DFT results

| formula | space group | case | theory | remark | result |
|---|---|---|---|---|---|
| HfWN2 | P-6m2 | +2.4% uniaxial strain along [0001] | GGA-PBEsol | - | density of states within about 0.2 eV of the Fermi level 0.131 states/eV per atom; energy relative to the unstrained cell 10.12 meV/atom; uniaxial stress, positive in tension 13.06 GPa |
| niobium tin oxide (Nb2SnO6) | P-3m1 | fixed Nb2TiO6 cell | rSCAN | doubtful | density of states within about 0.2 eV of the Fermi level 0.267 states/eV per atom |
| yttrium platinum boride (YPt3B) | R-3m | - | r²SCAN | - | density of states within about 0.2 eV of the Fermi level 0.433 states/eV per atom |
| intermetallic Ag3Cu3Sn2 | Pm | - | r²SCAN | - | density of states within about 0.2 eV of the Fermi level 0.246 states/eV per atom |
| tantalum vanadium chromium carbide (TaVCrC) | P-3m1 | - | GGA-PBE | - | density of states within about 0.2 eV of the Fermi level 0.727 states/eV per atom |
| intermetallic LuCu2Tl | Fm-3m | - | PBE+D3(BJ) | - | density of states within about 0.2 eV of the Fermi level 0.304 states/eV per atom; mean Fermi velocity 7.989 10⁵ m/s |
| PdAg3 | I4/mmm | +3% uniaxial strain along [001], other dimensions held | r²SCAN | - | density of states within about 0.2 eV of the Fermi level 0.276 states/eV per atom; mean Fermi velocity 10.73 10⁵ m/s |
| hafnium niobium aluminum carbide (HfNb3Al2C2) | P3m1 | - | r2SCAN+rVV10 | - | density of states within about 0.2 eV of the Fermi level 0.348 states/eV per atom |
| HfTi3CN | Amm2 | -2% axial strain in the [100] direction | GGA-PBEsol | - | density of states within about 0.2 eV of the Fermi level 0.563 states/eV per atom; energy relative to the unstrained cell 6.427 meV/atom; uniaxial stress, positive in tension -7.587 GPa |
| Pt (platinum) | Im-3m | - | r²SCAN | - | density of states within about 0.2 eV of the Fermi level 0.913 states/eV per atom; mean Fermi velocity 7.275 10⁵ m/s |
| niobium tin sulfide (NbSnS4) | C2/m | +2.4% (100) biaxial strain | PBE+D3(BJ) | - | density of states within about 0.2 eV of the Fermi level 0.390 states/eV per atom; energy relative to the unstrained cell 9.343 meV/atom; mean in-plane stress, positive in tension 2.985 GPa |
| tantalum zirconium telluride (TaZrTe4) | P2/m | - | rVV10 | - | density of states within about 0.2 eV of the Fermi level 0.568 states/eV per atom |
| ordered TiS0.5SeTe0.5 | P3m1 | - | optB88-vdW | - | density of states within about 0.2 eV of the Fermi level 0.565 states/eV per atom |
| TaNbAl6 | Cmmm | - | GGA-PBEsol | - | density of states within about 0.2 eV of the Fermi level 0.136 states/eV per atom; shear modulus (Hill average) 110.3 GPa; Young's modulus (Hill average) 260.7 GPa; Poisson's ratio (Hill average) 0.182; longitudinal speed of sound in a polycrystal 6.997 km/s; transverse speed of sound in a polycrystal 4.364 km/s |
| titanium tantalum niobium nitride (TiTa2Nb2N5) | R-3m | - | r²SCAN | - | density of states within about 0.2 eV of the Fermi level 0.436 states/eV per atom |
| intermetallic VZr | Pm-3m | - | GGA-PBEsol | not the ground state | density of states within about 0.2 eV of the Fermi level 1.481 states/eV per atom; mean Fermi velocity 3.517 10⁵ m/s; spin polarisation near the Fermi level -13.50 %; shear modulus (Hill average) 28.89 GPa; Young's modulus (Hill average) 79.33 GPa; elastic constant C11 139.3 GPa |
| B2 cobalt monoaluminide | Pm-3m | - | WC | - | density of states within about 0.2 eV of the Fermi level 0.446 states/eV per atom; mean Fermi velocity 3.090 10⁵ m/s |
| intermetallic Ag2In2Bi | Cm | - | r²SCAN | doubtful: the k-mesh, or the interpolation on it, may be too coarse | density of states within about 0.2 eV of the Fermi level 0.358 states/eV per atom |
| hexagonal molybdenum monophosphide | - | -2.4% (0001) biaxial strain | GGA-PBE | - | density of states within about 0.2 eV of the Fermi level 0.360 states/eV per atom; mean Fermi velocity 6.654 10⁵ m/s; energy relative to the unstrained cell 20.77 meV/atom; mean in-plane stress, positive in tension -9.538 GPa |
| intermetallic MnRhCd2 | Fm-3m | pressure: 1.5 GPa | LDA (VWN) | - | density of states within about 0.2 eV of the Fermi level 0.638 states/eV per atom; mean Fermi velocity 4.384 10⁵ m/s; spin polarisation near the Fermi level -30.65 %; largest spin moment on one atom 3.652 μB |
| InBSb2 | P3m1 | under biaxial strain of +1.6% in the (11-20) plane, other dimensions fixed | GGA-PBEsol | - | density of states within about 0.2 eV of the Fermi level 0.272 states/eV per atom; mean Fermi velocity 4.783 10⁵ m/s; mean in-plane stress, positive in tension 2.190 GPa |
| TiNbC2 | P4/mmm | - | GGA-PBEsol | - | density of states within about 0.2 eV of the Fermi level 0.317 states/eV per atom; mean Fermi velocity 6.282 10⁵ m/s |
| potassium iron antimonide (KFe2Sb2) | I4/mmm | fixed KFe2As2 cell | GGA-PBE | doubtful | density of states within about 0.2 eV of the Fermi level 0.464 states/eV per atom |
| SnGe | Imm2 | - | vdW-DF-C09 | - | density of states within about 0.2 eV of the Fermi level 0.055 states/eV per atom |
| AuSbTeSe | R3m | - | r²SCAN | - | density of states within about 0.2 eV of the Fermi level 0.311 states/eV per atom |
| Cu | Fm-3m | - | GGA-PBE | - | density of states within about 0.2 eV of the Fermi level 0.296 states/eV per atom; mean Fermi velocity 10.93 10⁵ m/s |
| HfTaSSe3 | - | two-dimensional crystal | GGA-PBEsol | - | density of states within about 0.2 eV of the Fermi level 0.330 states/eV per atom |
| L12 Zr3Al | - | - | AM05 | - | density of states within about 0.2 eV of the Fermi level 0.692 states/eV per atom |
| Ru4GeC3 | R3m | - | vdW-DF-C09 | - | density of states within about 0.2 eV of the Fermi level 0.628 states/eV per atom |
| α-tungsten monoboride | I41/amd | - | GGA-PBEsol | - | density of states within about 0.2 eV of the Fermi level 0.297 states/eV per atom |
| WHfS3Se | - | two-dimensional crystal | GGA-PBEsol | - | density of states within about 0.2 eV of the Fermi level 0.526 states/eV per atom |
| hafnium zirconium vanadium silicide (Hf2ZrVSi4) | Pmmm | pressure: 12 GPa | GGA-PBE | - | density of states within about 0.2 eV of the Fermi level 0.576 states/eV per atom |